Simulation summary

Q: What does r2SCAN+rVV10+SOC give for orthorhombic ordered Ga0.4Al0.6As0.6Sb0.4 (space group Imm2) (remark: doubtful: it includes the strain energy of another functional's geometry)?
A: The enthalpy of formation is -0.37 eV atom⁻¹.